r2SCAN molecular dynamics gives the recoil ejection of Mo from the surface of N-modified Mo(100) (1.3 N nm⁻² added to the bare surface) (kick along the outward normal to Mo, 9 Mo-Mo and 1 Mo-N bonds to the surface, 0.60 Å below the highest atom, 0.79 nm² cell at 0 K, one trajectory at 6.792 eV recoil) a magnetization integrated over the atomic spheres of the Mo at 169.25 fs of 4.51 Bohr magnetons and a magnetization integrated over the atomic spheres of the Mo at 222.58 fs of 4.55 Bohr magnetons.